Calculated properties

At the GGA-PBEsol level, orthorhombic CoSc2As(010) (Amm2, no. 38) (10.7 Å thick layer) shows a surface energy γ of 1.6 J m-2. At the rev-vdW-DF2 level, the (010) surface of Zr2IrP (P21/m) (7.6 Å film) shows a mean density of states in a window of roughly ±0.2 eV centred on EF of 0.746 states/eV per atom. At the HISS level, triclinic Sn2VTaSe8 (P-1, no. 2) shows a maximum local spin moment of 1.942 μB. At the LDA level, monoclinic ordered Sn0.4375Ge0.375Si0.1875 (Pm, no. 6) shows a computed highest occupied to lowest unoccupied eigenvalue gap of 0.000 eV. At the r²SCAN level, hexagonal RuZr6Te2 (P-62m, no. 189) shows an E_f of -0.7 eV atom⁻¹. According to r2SCAN+rVV10, monoclinic TlPO3 (P21/c, no. 14) has a computed width of the largest electronic gap close to EF of 4.239 eV and a computed highest occupied to lowest unoccupied eigenvalue gap of 4.239 eV. According to HISS, a thin film exposing the (101) face of Cr8Mo (~8 Å thick ({310} of the parent cubic lattice), outermost Cr replaced by V) has a computed Eg of 0.0 eV. According to vdW-DF-cx, the (100) surface of Nb2W2Mo3 (C2/m) (14.9 Å film) (remark: doubtful: it includes the strain energy of another functional's geometry) has a surface energy γ of 3.6 J m-2. According to MS1, tetragonal CsBr2(110) (I4/mmm, no. 139) (6.9 Å thick layer) has a conduction band minimum below the vacuum level of 3.0 eV. According to vdW-DF-C09, a neutral Co monovacancy in hexagonal MoCoP2 (P63/mmc, no. 194) (32-atom supercell, elemental reference states) (remark: doubtful: it includes the strain energy of another functional's geometry) has an E_f of 1.3 eV. At the HISS level, P-site Sn (site 2 of 2) in monoclinic ordered InP0.6As0.4 (C2/m, no. 12) (sublattice concentration 1/9) shows a mean density of states in a window of roughly ±0.4 eV centred on EF of 0.360 states/eV per atom. At the HSE06 level, tetragonal CaKRbH4(100) (I4mm, no. 107) (8.8 Å thick layer) shows a surface energy γ of 0.3 J m-2. According to LDA, Sn3Si5Ge8 (R3m) has a mean density of states in a window of roughly ±0.4 eV centred on EF of 0.084 states/eV per atom. At the HSE12 level, the (110) surface of Mg4In3Ga (P4/mmm) (11.3 Å film) (remark: doubtful: it includes the strain energy of another functional's geometry) shows a surface energy γ of 0.7 J m-2. At the MS-PBEl level, rhombohedral YLaS2(11-20) (R-3m, no. 166) (3.9 Å thick layer) (remark: doubtful) shows a mean density of states in a window of roughly ±0.2 eV centred on EF of 0.895 states/eV per atom. According to rSCAN, Ca-site Ag in K2NiF4-type Ca2SiO4 (I4/mmm, no. 139) (sublattice concentration 1/10) (remark: doubtful: it includes the strain energy of another functional's geometry) has a ΔE_sub of 7.7 eV.